SiO₂ on the (001) surface of Si₀.₇₅Ge₀.₂₅ constrained in plane to the silicon lattice, O atom (bonded to 2 Si at 1.62 to 1.71 Å with an angle of 167°; 3.8 Å from the defect's centre; 0.1 Å into the amorphous SiO2 from the interface) at a Si vacancy (charge -1; spin moment 1 μB; 3.4 Å into the Si0.75Ge0.25 from the interface) in a stack by DFT-HSE06 (remark: one small model of the interface; the alloy is an ordered stand-in; atoms move off their sites; a bond of the stack has broken; the defect has rebonded away from its first site) -> ground-state intrinsic atomic orbital (IAO) charge on the oxygen atom -0.91 e
GeO2 on Ge(001), O atom (bonded to 1 H at 1.01 Å and 2 Ge at 1.89 to 1.98 Å; bonded to the added H; 0.6 Å into the amorphous GeO2 from the interface) at interstitial H (charge +1; 1.0 Å into the amorphous GeO2 from the interface) in a stack by DFT-HSE06 (remark: one small model of the interface) -> ground-state intrinsic atomic orbital (IAO) charge on the oxygen atom -0.74 e
a-SiO₂ on a-InGaZnO₄ (model 2), O atom (bonded to 1 H at 0.97 Å, 1 Si at 1.69 Å and 1 In at 2.25 Å; bonded to the added H; 0.8 Å into the amorphous SiO2 from the interface) at N on O's site with added H (charge +5; spin moment 1 μB; 0.9 Å into the amorphous InGaZnO4 from the interface) in a stack by DFT-HSE06 (remark: one small model of the interface; includes a wider rearrangement of the stack; an unsure alignment; atoms move off their sites) -> ground-state intrinsic atomic orbital (IAO) charge on the oxygen atom -0.77 e